amorphous 75SnO2·16MgO·9ZnO
functional: r2SCAN with HSE06's shift
remark: a learned potential made the glass
theoretical Tauc optical gap: 2.385 eV
optical constant n at 633 nm: 2.027

amorphous 61.2Nb2O5·34.7ZrO2·4.1La2O3
functional: r2SCAN+rVV10
remark: a learned potential made the glass
density (d): 4.492 g cm⁻³
E-modulus: 71.182 GPa
average cation CN: 5.844
mean bond length ⟨d⟩: 2.028 angstrom
E_form: -3.034 eV/atom

amorphous 42Ta2O5·26.1La2O3·31.9HfO2
functional: r2SCAN+rVV10
remark: a learned potential made the glass; this method failed its lab check; its conductivities tend to be low
AF thermal conductivity at 600 K: 0.801 W m⁻¹ K⁻¹

amorphous Si15As14Te71
functional: r2SCAN+D3
remark: a learned potential made the glass
E_form: 0.062 eV/atom

amorphous As49Ga9Se31.9Te10.1
functional: r2SCAN+D3
remark: a learned potential made the glass
E_form: -0.063 eV/atom

amorphous ZnSnO3, Sn vacancy, mean over sites
functional: HSE06 hybrid DFT
remark: this method missed its lab check; a learned potential made the glass; only 3 of 6 sites gave a value
vertical defect level above Ev, charge state -4 to -3: 0.82 eV
Ec − E_vert(-4→-3): 1.69 eV

amorphous Ge22Te5Se66S7
functional: r2SCAN+rVV10
remark: a learned potential made the glass
harmonic heat capacity at 100 K: 0.218 J g⁻¹ K⁻¹
harmonic heat capacity at 150 K: 0.262 J g⁻¹ K⁻¹
harmonic heat capacity at 200 K: 0.285 J g⁻¹ K⁻¹
harmonic heat capacity at 250 K: 0.298 J g⁻¹ K⁻¹
harmonic heat capacity at room temperature: 0.306 J g⁻¹ K⁻¹
harmonic heat capacity at 400 K: 0.314 J g⁻¹ K⁻¹

amorphous Si40N40O20, niobium incorporated on the silicon site, avg. over sites
functional: r2SCAN meta-GGA
remark: the same calculation in HSE06 failed its lab check in oxides; a learned potential made the glass
donor level (+1/0) above Ev: 1.36 eV
acceptor level (0/-1) above Ev: 2.27 eV

amorphous 59.8SiO2·22B2O3·18.3TiO2
functional: r2SCAN+rVV10
remark: a learned potential made the glass
density (d): 2.275 g cm⁻³
E-modulus: 48.580 GPa
average cation CN: 3.725
mean bond length ⟨d⟩: 1.582 angstrom
E_form: -2.859 eV/atom

amorphous 71.8TiO2·28.2Ta2O5
functional: r2SCAN+rVV10
remark: a learned potential made the glass
harmonic heat capacity at 500 K: 0.496 J g⁻¹ K⁻¹
harmonic heat capacity at 600 K: 0.515 J g⁻¹ K⁻¹

amorphous 79.5SiO2·20.5Y2O3
functional: HSE06 hybrid DFT
remark: a learned potential made the glass
theoretical gap with tail states: 5.753 eV

amorphous 78.7In2O3·14.8SnO2·6.5Al2O3
functional: r2SCAN+rVV10
remark: a learned potential made the glass
harmonic heat capacity at 500 K: 0.430 J g⁻¹ K⁻¹
harmonic heat capacity at 600 K: 0.442 J g⁻¹ K⁻¹

amorphous Hf33.33O66.67, bromine incorporated on the oxygen site
functional: HSE06 hybrid DFT
remark: this method failed its lab check; a learned potential made the glass; the carrier often lies away from the defect
standard deviation over sites of the +1/0 transition level above the valence band edge: 0.22 eV
standard deviation over sites of the 0/-1 transition level above the valence band edge: 0.39 eV
standard deviation over sites of the +1/-1 transition level above the valence band edge: 0.24 eV

amorphous Hf16.67Si16.67O66.67, hafnium antisite on the silicon site, avg. over sites
functional: HSE06 hybrid DFT
remark: this method failed its lab check; a learned potential made the glass; the carrier often lies away from the defect
acceptor level (0/-1) above Ev: 5.27 eV
acceptor level (0/-1) below Ec: 0.67 eV

amorphous Al0.75Si0.25O0.65N0.65
functional: r2SCAN+rVV10
remark: a learned potential made the glass
Cahill minimum lattice thermal conductivity at room temperature: 1.5 W m⁻¹ K⁻¹
high-temperature amorphous limit of thermal conductivity (Cahill–Pohl): 2.1 W m⁻¹ K⁻¹
longitudinal sound velocity: 8.87 km s⁻¹
transverse sound speed cT: 4.99 km s⁻¹

amorphous Ni48Co29B12Fe11
functional: r2SCAN meta-GGA
remark: a learned potential made the glass; this method failed its lab check
κph at room temperature: 0.99 W m⁻¹ K⁻¹